DFT results

| Formula | Space group | Method | Remark | Result |
|---|---|---|---|---|
| AgHS | Ama2 | HSE | doubtful: it relaxed to a cell whose proportions differ from the given one's by over 8% | calculated energy gap 1.91 eV |
| LuNiPb | P-62m | HSE | - | D(E) averaged from about 0.4 eV below to about 0.4 eV above EF 0.309 states/eV per atom |